Computed values

Pt10PbGeP2 in #139
functional: PET-OMat-S (machine-learned potential)
K_0: 181 GPa

GeBiTe3 in #162
functional: MACE-MPA-0+D3(BJ) (machine-learned potential)
K_0: 33 GPa